Calculated properties

Calculations on Al3PAs2 (space group Cc, #9) with r2SCAN (remark: doubtful: it includes the strain energy of another functional's geometry) yield an enthalpy of formation of -0.67 eV atom⁻¹.

Calculations on ZrGe2SiO8 (space group C2, #5) with PBE yield an enthalpy of formation of -2.29 eV atom⁻¹.

With PBE, we obtain for SiO2 (space group C2, #5) an enthalpy of formation of -2.77 eV atom⁻¹. Experimentally, SiO2 (phase not stated) has a formation enthalpy of -217.7 kcal/mol, or -3.147 eV/atom (298 K, crystalline).

With SevenNet-l3i5 (machine-learned potential), we obtain for Ba2TiNbO6 (barium titanium niobium oxide) (space group Fm-3m, #225) an enthalpy of formation of -2.93 eV atom⁻¹.

Calculations on SnZn2O3 (tin zinc oxide) (space group C2, #5) with SevenNet-l3i5 (machine-learned potential) yield an enthalpy of formation of -1.22 eV atom⁻¹.

With PET-OMAD-S (machine-learned potential), we obtain for ordered GaP0.25As0.75 (space group R3m, #160) an enthalpy of formation of -0.33 eV atom⁻¹.

Calculations on Ba2PdO3 (barium palladium oxide) (space group Immm, #71) with LDA yield an enthalpy of formation of -2.44 eV atom⁻¹.

With PBE+D3, we obtain for intermetallic SrIn2Al2 (space group Imm2, #44) (remark: doubtful: it includes the strain energy of another functional's geometry) an enthalpy of formation of -0.26 eV atom⁻¹.